Calculated properties

We ran GGA-PBE on TaV3Zr4C4N4 in P3m1, No. 156 (remark: doubtful: it includes the strain energy of another functional's geometry) and found that its formation energy per atom is -0.6 eV per atom.

We ran GGA-PBEsol on a zinc dopant on an aluminum site (Zn_Al) (next to 3 As and 1 P) in GaAl2P2As in P3m1, No. 156 (substituted fraction x = 1/8) and found that its calculated widest DOS gap near the Fermi level E_F is 1.082 eV and its calculated ε(lowest unoccupied) − ε(highest occupied) is 0.000 eV.

When the (11-20) facet of ordered Ga0.5Al0.5N in P3m1, No. 156 (film thickness 6.3 Å) is calculated with GGA-PBE, the surface energy is 1.9 J/m^2.

We ran r²SCAN on a tellurium dopant on a bromine site (Te_Br) in a sheet of titanium(III) bromide (doped with 16.7% tellurium) and found that its density of electronic states g(E) within roughly 0.4 eV on either side of the Fermi level is 0.137 states/eV per atom, its spin polarisation in the vicinity of the Fermi level is 95.21 %, its net spin magnetization integrated over the cell is 1 μ_B and its largest single-site spin moment (m_max) is 0.523 μ_B.

We ran r²SCAN+D3(BJ) on tetragonal Bi2Pd and found that its density of electronic states g(E) within roughly 0.4 eV on either side of the Fermi level is 0.384 states/eV per atom.

We ran DFT-LDA on a selenium dopant on a tellurium site (Se_Te) (site 4 of 5) in Y2Te5 in P21/m, No. 11 (substituted fraction x = 1/20) and found that its density of electronic states g(E) within roughly 0.4 eV on either side of the Fermi level is 0.221 states/eV per atom.

We ran GGA-PBEsol on the (100) facet of ordered In0.8Ga0.2As in Imm2, No. 44 (film thickness 6.5 Å) (remark: doubtful: it includes the strain energy of another functional's geometry) and found that its surface energy is 0.6 J/m^2.

When ordered Si0.75Ge0.25O2 in C2, No. 5 is calculated with MACE-MPA-0+D3(BJ) (machine-learned potential), the average volume per atom is 14 Å3/atom.

We ran DFT-LDA on a 2D slab of In2GaSe3 in P1, No. 1 (1-layer-thick film) and found that its cleavage energy is 0.2 J/m^2.

We ran GGA-PBE on a neutral sodium-site vacancy (V_Na) (site 3 of 3) in sodium iridate in C2/m, No. 12 (36 atoms per supercell, pure elements as reference) (remark: doubtful: it includes the strain energy of another functional's geometry) and found that its formation energy is 1.8 eV.

When a bismuth dopant on a selenium site (Bi_Se) (next to 1 Mo and 2 W) in a sheet of ordered W0.5Mo0.5SSe (substituted fraction x = 1/12) is calculated with r²SCAN+rVV10, the net spin magnetization integrated over the cell is 1 μ_B and the largest single-site spin moment (m_max) is 0.138 μ_B.

We ran GGA-PBE on the (101) facet of Sc2BiO4Br in P4/mmm, No. 123 (film thickness 3.6 Å) and found that its ionization energy is 5.7 eV.

We ran GGA-PBEsol on a neutral sulfur-site vacancy (V_S) (site 2 of 2) in ordered CdS0.4Se0.2Te0.4 in Cm, No. 8 (30 atoms per supercell, pure elements as reference) and found that its formation energy is 2.6 eV.

We ran r²SCAN on Ge4Te3Se in R3m and found that its electron effective mass is 0.18 m₀.

When a carbon dopant on a nitrogen site (C_N) (next to 2 Hf and 4 Zr) in ordered Hf0.5Zr0.5N in P4/mmm, No. 123 (substituted fraction x = 1/16) is calculated with GGA-PBEsol, the ΔE_sub is 1.6 eV.

When GeSb2Se2Te2 in R3m, No. 160 is calculated with rev-vdW-DF2, the formation energy per atom is -0.2 eV per atom.